DFT results

According to HSE06 on r²SCAN+rVV10 geometries, N substituting for O at the 180° domain wall on (100) in ferroelectric orthorhombic (Pca2_1) Hf0.5Zr0.5O2 (with the tetragonal pattern reversed and the polar layers in register, cations ordered in planes that alternate along c, charge -1, defect at (0.25, 0.75, 0.25) of the non-polar parent's cell, 3-fold O site, one defect per 51 Å² of wall, wall moving with oxygen crossing the cation plane) (remark: not checked against measurements) has a barrier for the same area of wall without the defect of 0.106 eV. According to LDA on r²SCAN+rVV10 geometries, a proton bound to O at the 180° domain wall on (11-20) in R3c LiNbO3 (the Y wall, charge +1, defect at (0.875, 0.25, 0.625) of the non-polar parent's rhombohedral cell, one defect per 82 Å² of wall) (remark: not checked against measurements) has a barrier for the same area of wall without the defect of 0.141 eV. According to HSE06 on r²SCAN+rVV10 geometries, Y in place of Hf at the 180° domain wall on (010) in polar orthorhombic (Pca21) Hf0.5Zr0.5O2 (with the tetragonal pattern reversed and the polar layers in register, which is locally Pbca, cations ordered in planes that alternate along c, at +1% biaxial strain across the polar axis, charge -1, defect at (0, 0, 0) of the non-polar parent's cell, one defect per 53 Å² of wall, wall moving with oxygen crossing the cation plane) (remark: not checked against measurements) has a barrier for the same area of wall without the defect of 0.897 eV. According to LDA on r²SCAN+rVV10 geometries, Sc in place of Ga paired with a vacancy of N at the 180° domain wall on (21-30) in wurtzite GaN (an IDB* with a kink every 2½ cells, whose step moves those kinks, charge +1, defect at (0.333, 0.667, 0) and (-0.333, 0.333, 0) of the non-polar parent's cell, one defect per 87 Å² of wall) (remark: not checked against measurements) has a barrier for the same area of wall without the defect of 1.146 eV. At the HSE06 on r²SCAN+rVV10 geometries level, a vacancy of Ba paired with a vacancy of O at the 180° domain wall on (100) in tetragonal BaTiO3 (with a and b clamped to SrTiO3, charge 0, defect at (0, 0, 0) and (-0.5, -0.5, 0) of the non-polar parent's cell, one defect per 65 Å² of wall, wall moving held flat) (remark: not checked against measurements; may not be converged with the cell's length) shows a barrier for the same area of wall without the defect of 0.413 eV. According to LDA on r²SCAN+rVV10 geometries, O_N at the 180° (21-30) domain wall in wurtzite AlN (an IDB* with a kink every 2½ cells, whose step moves those kinks, charge +1, one defect per 123 Å² of wall) (remark: not checked against measurements) has a barrier for the same area of wall without the defect of 1.448 eV. At the PBEsol on r²SCAN+rVV10 geometries level, La in place of Hf at the 180° domain wall on (010) in polar orthorhombic (Pca21) HfO2 (with the tetragonal pattern kept and the polar layers in register, at -1% biaxial strain across the polar axis, charge -1, defect at (0, 0, 0) of the non-polar parent's cell, one defect per 53 Å² of wall, wall moving with oxygen staying in its cation tetrahedron) (remark: not checked against measurements) shows a barrier for the same area of wall without the defect of 0.182 eV. According to LDA on r²SCAN+rVV10 geometries, Ga_Zn at the 180° (11-20) domain wall in wurtzite ZnO (the armchair inversion boundary, charge +1, one defect per 116 Å² of wall, wall moving held flat) (remark: not checked against measurements) has a barrier for the same area of wall without the defect of 1.039 eV. At the HSE06 on r²SCAN+rVV10 geometries level, H_O at the 180° (21-30) domain wall in wurtzite ZnO (an IDB* with a kink every 2½ cells, whose step moves those kinks, charge +1, one defect per 89 Å² of wall) (remark: not checked against measurements) shows a barrier for the same area of wall without the defect of 0.486 eV. At the HSE06 on r²SCAN+rVV10 geometries level, Y substituting for Hf at the 180° domain wall on (010) in ferroelectric orthorhombic (Pca2_1) HfO2 (with the tetragonal pattern kept and the polar layers in register, charge -1, defect at (0, 0, 0) of the non-polar parent's cell, one defect per 53 Å² of wall, wall moving with oxygen staying in its cation tetrahedron) (remark: not checked against measurements) shows a barrier for the same area of wall without the defect of 0.254 eV. At the HSE06 on r²SCAN+rVV10 geometries level, Sn in place of Nb at the 180° domain wall on (11-20) in R3c LiNbO3 (the Y wall, charge -1, defect at (0, 0, 0) of the non-polar parent's rhombohedral cell, one defect per 82 Å² of wall) (remark: not checked against measurements) shows a barrier for the same area of wall without the defect of 0.219 eV. At the r²SCAN+rVV10 level, Sc in place of Al paired with O in place of N at the 180° domain wall on (21-30) in wurtzite AlN (an IDB* with a kink every 2½ cells, whose step moves those kinks, charge +1, defect at (0.333, 0.667, 0) and (0.333, 0.667, -0.5) of the non-polar parent's cell, one defect per 82 Å² of wall) (remark: not checked against measurements) shows a barrier for the same area of wall without the defect of 1.025 eV. At the r²SCAN+rVV10 level, V_N at a (21-30) 180° domain wall in wurtzite AlN (an IDB* with a kink every 2½ cells, whose step moves those kinks, charge +1, one defect per 82 Å² of wall) (remark: not checked against measurements) shows a barrier for the same area of wall without the defect of 1.025 eV. According to HSE06 on r²SCAN+rVV10 geometries, Ga substituting for Zr at the 180° domain wall on (010) in ferroelectric orthorhombic (Pca2_1) ZrO2 (with the tetragonal pattern reversed and the polar layers in register, which is locally Pbca, charge -1, defect at (0, 0, 0) of the non-polar parent's cell, one defect per 54 Å² of wall, wall moving with oxygen crossing the cation plane) (remark: not checked against measurements) has a barrier for the same area of wall without the defect of 0.768 eV. At the HSE06 on r²SCAN+rVV10 geometries level, N substituting for O at the 180° domain wall on (100) in ferroelectric orthorhombic (Pca2_1) HfO2 (with the tetragonal pattern reversed and the polar layers in register, charge -1, defect at (0.25, 0.75, 0.25) of the non-polar parent's cell, 3-fold O site, one defect per 51 Å² of wall, wall moving with oxygen crossing the cation plane) (remark: not checked against measurements) shows a barrier for the same area of wall without the defect of 0.097 eV. At the LDA on r²SCAN+rVV10 geometries level, an O vacancy at the 180° domain wall on (100) in polar orthorhombic (Pca2₁) HfO2 (with the tetragonal pattern reversed and the polar layers in register, charge +2, defect at (0.25, 0.25, 0.25) of the non-polar parent's cell, 4-fold O site, one defect per 51 Å² of wall, wall moving with oxygen crossing the cation plane) (remark: not checked against measurements) shows a barrier for the same area of wall without the defect of 0.124 eV. At the LDA on r²SCAN+rVV10 geometries level, Si_Hf–V_O complex at the 180° (010) domain wall in orthorhombic Pca2_1 HfO2 (with the tetragonal pattern reversed and the polar layers in register, which is locally Pbca, charge 0, defect at (0, 0, 0) and (0.25, -0.25, -0.25) of the non-polar parent's cell, 3-fold O site, one defect per 53 Å² of wall, wall moving with oxygen crossing the cation plane) (remark: not checked against measurements) shows a barrier for the same area of wall without the defect of 0.840 eV. At the HSE06 on r²SCAN+rVV10 geometries level, N substituting for O at the 180° domain wall on (100) in ferroelectric orthorhombic (Pca2_1) ZrO2 (with the tetragonal pattern kept and the polar layers in register, charge -1, defect at (0.25, 0.75, 0.25) of the non-polar parent's cell, 3-fold O site, one defect per 51 Å² of wall, wall moving with oxygen staying in its cation tetrahedron) (remark: not checked against measurements; depends on the cell's width) shows a barrier for the same area of wall without the defect of 0.210 eV. At the r²SCAN+rVV10 level, a vacancy of O at the 180° domain wall on (11-20) in R3c LiNbO3 (the Y wall, charge +2, defect at (0.875, 0.25, 0.625) of the non-polar parent's rhombohedral cell, one defect per 82 Å² of wall) (remark: not checked against measurements) shows a barrier for the same area of wall without the defect of 0.212 eV. At the LDA on r²SCAN+rVV10 geometries level, Ta substituting for Hf at the 180° domain wall on (010) in ferroelectric orthorhombic (Pca2_1) HfO2 (with the tetragonal pattern kept and the polar layers in register, charge +1, defect at (0, 0, 0) of the non-polar parent's cell, one defect per 53 Å² of wall, wall moving with oxygen staying in its cation tetrahedron) (remark: not checked against measurements) shows a barrier for the same area of wall without the defect of 0.191 eV. At the r²SCAN+rVV10 level, Mg_Al at the 180° (21-30) domain wall in wurtzite AlN (an IDB* with a kink every 2½ cells, whose step moves those kinks, at +2% biaxial strain across the polar axis, charge -1, one defect per 82 Å² of wall) (remark: not checked against measurements) shows a barrier for the same area of wall without the defect of 0.835 eV. At the r²SCAN on r²SCAN+rVV10 geometries level, Si_Hf–V_O complex at the 180° (010) domain wall in orthorhombic Pca2_1 Hf0.5Zr0.5O2 (with the tetragonal pattern reversed and the polar layers in register, which is locally Pbca, cations ordered in planes that alternate along c, charge 0, defect at (0, 0, 0) and (0.25, -0.25, 0.25) of the non-polar parent's cell, 3-fold O site, one defect per 53 Å² of wall, wall moving with oxygen crossing the cation plane) (remark: not checked against measurements) shows a barrier for the same area of wall without the defect of 0.774 eV. At the PBEsol on r²SCAN+rVV10 geometries level, Bi_Ba substitutional defect at the 180° DW on (100) in tetragonal BaTiO3 (with a and b clamped to SrTiO3, charge +1, defect at (0, 0, 0) of the non-polar parent's cell, one defect per 65 Å² of wall, wall moving held flat) (remark: not checked against measurements) shows a barrier for the same area of wall without the defect of 0.307 eV. According to r²SCAN on r²SCAN+rVV10 geometries, F_O substitutional defect at the 180° DW on (100) in tetragonal PbTiO3 (with a and b clamped to SrTiO3, charge +1, defect at (0.5, 0, 0.5) of the non-polar parent's cell, one defect per 65 Å² of wall, wall moving held flat) (remark: not checked against measurements) has a barrier for the same area of wall without the defect of 0.331 eV. At the r²SCAN+rVV10 level, substitutional Ta on the Li site at the 180° (11-20) domain wall of LiNbO3 (R3c) (the Y wall, charge +4, defect at (0.25, 0.25, 0.25) of the non-polar parent's rhombohedral cell, one defect per 82 Å² of wall) (remark: not checked against measurements) shows a barrier for the same area of wall without the defect of 0.212 eV. According to LDA on r²SCAN+rVV10 geometries, Al_Hf–V_O complex at the 180° (010) domain wall in orthorhombic Pca2_1 HfO2 (with the tetragonal pattern reversed and the polar layers in register, which is locally Pbca, charge +1, defect at (0, 0, 0) and (-0.25, -0.25, 0.25) of the non-polar parent's cell, 3-fold O site, one defect per 53 Å² of wall, wall moving with oxygen crossing the cation plane) (remark: not checked against measurements) has a barrier for the same area of wall without the defect of 0.840 eV. According to LDA on r²SCAN+rVV10 geometries, Ba substituting for Hf at the 180° domain wall on (010) in ferroelectric orthorhombic (Pca2_1) Hf0.5Zr0.5O2 (with the tetragonal pattern reversed and the polar layers in register, which is locally Pbca, cations ordered in planes that alternate along c, charge -2, defect at (0, 0, 0) of the non-polar parent's cell, one defect per 53 Å² of wall, wall moving with oxygen crossing the cation plane) (remark: not checked against measurements) has a barrier for the same area of wall without the defect of 0.766 eV. According to r²SCAN on r²SCAN+rVV10 geometries, Al_Zr–V_O complex at the 180° (100) domain wall in orthorhombic Pca2_1 ZrO2 (with the tetragonal pattern kept and the polar layers in register, charge +1, defect at (0, 0, 0) and (0.25, -0.25, 0.25) of the non-polar parent's cell, 3-fold O site, one defect per 51 Å² of wall, wall moving with oxygen staying in its cation tetrahedron) (remark: not checked against measurements; depends on the cell's width) has a barrier for the same area of wall without the defect of 0.182 eV. At the PBEsol on r²SCAN+rVV10 geometries level, a dopant–vacancy pair (Fe on Ti, vacancy on O) at the 180° domain wall parallel to (100) in tetragonal PbTiO3 (with a and b clamped to SrTiO3, charge +1, defect at (0.5, 0.5, 0.5) and (0.5, 0.5, 0) of the non-polar parent's cell, one defect per 65 Å² of wall, wall moving held flat) (remark: not checked against measurements) shows a barrier for the same area of wall without the defect of 0.317 eV. According to LDA on r²SCAN+rVV10 geometries, Hf_Al at the 180° (21-30) domain wall in wurtzite AlN (an IDB* with a kink every 2½ cells, whose step moves those kinks, at +2% biaxial strain across the polar axis, charge +1, one defect per 82 Å² of wall) (remark: not checked against measurements) has a barrier for the same area of wall without the defect of 0.779 eV. At the r²SCAN+rVV10 level, substitutional Ca on the Li site at the 180° (11-20) domain wall of LiNbO3 (R3c) (the Y wall, charge +1, defect at (0.25, 0.25, 0.25) of the non-polar parent's rhombohedral cell, one defect per 82 Å² of wall) (remark: not checked against measurements) shows a barrier for the same area of wall without the defect of 0.212 eV. According to PBEsol on r²SCAN+rVV10 geometries, Al substituting for Hf at the 180° domain wall on (010) in ferroelectric orthorhombic (Pca2_1) Hf0.5Zr0.5O2 (with the tetragonal pattern reversed and the polar layers in register, which is locally Pbca, cations ordered in planes that alternate along c, charge -1, defect at (0, 0, 0) of the non-polar parent's cell, one defect per 53 Å² of wall, wall moving with oxygen crossing the cation plane) (remark: not checked against measurements) has a barrier for the same area of wall without the defect of 0.729 eV.